DFT results

Compound  Space group  Method  Remark  Magnetic moment [μB/atom]  experiment
BaScCoO6  P312  BEEF-vdW  -  0.44  -
Ba₃Fe₂Se₉Sr  P3m1  SOGGA  not the ground state  0.00  -
MnSe₄TeZn₄  I-4  TM  -  0.50  -
cubic Heusler GeMn₃  Fm-3m  MN15-L  -  2.41  GeMn3 (D0_22, I4/mmm): saturation moment per atom 0.23 μB (298 K, composition Mn3.4Ge)